| formula | symmetry | system | theory | remark | result |
|---|---|---|---|---|---|
| orthorhombic Si2N2O | Cmc2_1, No. 36 | point defect Ge_Si, charge -1, spin 1/2, about C1 symmetry, nucleus: N with 2 Si at 1.66 to 1.67 Å and 1 Ge at 1.95 Å, 1.95 Å from the atom with the most spin | r²SCAN on HSE06 geometries | this charge is never the stable one; in a test radical the isotropic part was over 25% off the all-electron value | a_iso(¹⁴N) 79.0 MHz; nitrogen-14 anisotropic hyperfine parameter (A∥ − a)/2 8.28 MHz |
| the aqueous conversion of [Ca(C2O4)(H2O)6] (dodecahedral, singlet, ligand bound by 2 carboxyl O) to [Ca(C2O4)(H2O)5] (pentagonal bipyramidal, singlet, ligand bound by 2 carboxyl O) | - | balanced by liquid water; ligand, in any protonation state: oxalate | r²SCAN-D4/SMD//B3LYP-D4 with no outer waters | not checked against measurements | Gibbs energy change under standard-state conditions at 25 °C -6.7 kJ mol⁻¹ |